Calculated properties

Compound	Case	Method	Remark	A_iso(⁶⁹Ga) [MHz]	b(⁶⁹Ga) (axial hf term, A∥ = a + 2b) [MHz]
gallium nitride (GaN)	B–Ga complex (B_{Ga}–Ga_{i}), charge 0, spin 1/2, about Cs symmetry, nucleus: Ga with 3 N at 1.94 to 1.95 Å and 1 B at 2.00 Å, 2.99 Å from the atom with the most spin	PBEsol on HSE06 geometries	the isotropic part lacks core polarization	691	41.7